With HSE06 at r²SCAN's lattice, we obtain for the Si self-interstitial in 4H-SiC (4H polytype, charge +2, C3v symmetry, atom: the defect's Si, with 3 C and 6 Si as neighbours) an ωE (stiffest axis, all other atoms clamped) of 536 1/cm.
Calculations on a pair made of N in an interstitial position and N in an interstitial position in monoclinic HfO₂ (P2₁/c, monoclinic) (charge -1, Ci symmetry, atom: one of the defect's two N, with 1 N and 3 Hf as neighbours) with r2SCAN yield an ωE (stiffest axis, all other atoms clamped) of 1461 1/cm, an Einstein wavenumber along the intermediate principal axis (all other atoms fixed) of 565 1/cm and a ν̃_E (softest axis, all other atoms fixed) of 389 1/cm.
With PBEsol at r²SCAN's lattice, we obtain for the Si self-interstitial in diamond cubic Si (Fd3̄m, cubic) (charge +2, Td symmetry, atom: the defect's Si, with 10 Si as neighbours) an Einstein frequency along the stiffest axis (all other atoms fixed, 64-site supercell, single k-point) of 241 1/cm.
With r2SCAN, we obtain for a pair made of a Mg atom occupying a Zr lattice site and H in an interstitial position in baddeleyite (ZrO₂) (charge -1, C1 symmetry, atom: the defect's H, with 1 O, 1 Mg and 1 Zr as neighbours) an ωE (stiffest axis, all other atoms clamped) of 3150 1/cm, an Einstein wavenumber along the intermediate principal axis (all other atoms fixed) of 1104 1/cm and a ν̃_E (softest axis, all other atoms fixed) of 714 1/cm.
With r2SCAN, we obtain for a pair made of H in an interstitial position and H in an interstitial position in β-Si₃N₄ (charge 0, C3h symmetry, atom: one of the defect's two H, with 1 H as neighbours) an ωE (stiffest axis, all other atoms clamped) of 3160 1/cm, an Einstein wavenumber along the intermediate principal axis (all other atoms fixed) of 582 1/cm and a ν̃_E (softest axis, all other atoms fixed) of 577 1/cm.
With r2SCAN, we obtain for a pair made of H in an interstitial position and the N self-interstitial in hexagonal GaN (charge 0, C1 symmetry, atom: the defect's H, with 1 N as neighbours) an ωE (stiffest axis, all other atoms clamped) of 3166 1/cm, an Einstein wavenumber along the intermediate principal axis (all other atoms fixed) of 1405 1/cm and a ν̃_E (softest axis, all other atoms fixed) of 1100 1/cm.
Calculations on a pair made of a C atom occupying an O lattice site and a N atom occupying an O lattice site in HfZrO₄ (Pc, monoclinic) (polar orthorhombic phase, Hf and Zr in alternate (001) planes, charge +1, at a 4-fold site of O, C1 symmetry, atom: the defect's N, with 1 C, 2 Zr, 2 Hf and 1 O as neighbours) with r2SCAN yield an ωE (stiffest axis, all other atoms clamped) of 971 1/cm, an Einstein wavenumber along the intermediate principal axis (all other atoms fixed) of 602 1/cm and a ν̃_E (softest axis, all other atoms fixed) of 351 1/cm.
Calculations on N on P's site next to a vacancy of P in zinc-blende InP (F-43m) (charge +3, Cs symmetry, atom: the defect's N, with 4 In as neighbours) with r2SCAN yield an ωE (stiffest axis, all other atoms clamped) of 489 1/cm, an Einstein wavenumber along the intermediate principal axis (all other atoms fixed) of 426 1/cm and a ν̃_E (softest axis, all other atoms fixed) of 383 1/cm.
Calculations on a pair made of a substitutional P atom and H in an interstitial position in Ge-I (at the measured lattice, charge 0, C3v symmetry, atom: the defect's P, with 3 Ge as neighbours) with r2SCAN (remark: the structure may be metastable in r2SCAN) yield an ωE (stiffest axis, all other atoms clamped) of 305 1/cm, an Einstein wavenumber along the intermediate principal axis (all other atoms fixed) of 304 1/cm and a ν̃_E (softest axis, all other atoms fixed) of 245 1/cm.
With r2SCAN, we obtain for a pair made of a substitutional As atom and H in an interstitial position in diamond (C) (charge 0, C3v symmetry, atom: the defect's H, with 1 As and 3 C as neighbours) an ωE (stiffest axis, all other atoms clamped) of 2798 1/cm, an Einstein wavenumber along the intermediate principal axis (all other atoms fixed) of 1841 1/cm and a ν̃_E (softest axis, all other atoms fixed) of 1830 1/cm.
With r2SCAN, we obtain for a pair made of a C atom occupying a Si lattice site and a N atom occupying an O lattice site in alpha-quartz SiO₂ (P3₂21, trigonal) (charge -1, C1 symmetry, atom: the defect's C, with 1 N and 3 O as neighbours) (remark: the structure may be metastable in r2SCAN) an ωE (stiffest axis, all other atoms clamped) of 1075 1/cm, an Einstein wavenumber along the intermediate principal axis (all other atoms fixed) of 795 1/cm and a ν̃_E (softest axis, all other atoms fixed) of 687 1/cm.
Calculations on H in an interstitial position in sinoite (Si₂N₂O) (charge +1, C1 symmetry, atom: the defect's H, with 1 N as neighbours) with r2SCAN yield an ωE (stiffest axis, all other atoms clamped) of 3154 1/cm, an Einstein wavenumber along the intermediate principal axis (all other atoms fixed) of 1116 1/cm and a ν̃_E (softest axis, all other atoms fixed) of 1096 1/cm.
Calculations on a pair made of a N atom occupying a S lattice site and a Ta atom occupying a Mo lattice site in 2H-MoS₂ (P6₃/mmc, hexagonal) (2H polytype, at the measured lattice, charge 0, Cs symmetry, atom: the defect's N, with 2 Mo and 1 Ta as neighbours) with r2SCAN yield an ωE (stiffest axis, all other atoms clamped) of 600 1/cm, an Einstein wavenumber along the intermediate principal axis (all other atoms fixed) of 577 1/cm and a ν̃_E (softest axis, all other atoms fixed) of 522 1/cm.